DFT results

| crystal | system | method | result |
|---|---|---|---|
| gaseous Zn(NH2)⁻ | singlet, anion of: amidozinc | ωB97X-D3(BJ) | R_Zn–N 2.004 Å |
| gaseous Zn(NHMe)2 | - | PBE0-D3(BJ) | Zn-L bond length (L bound through N) 1.788 Å; q_IAO of the central Zn 1.34 e; QTAIM charge on the central Zn 1.06 e |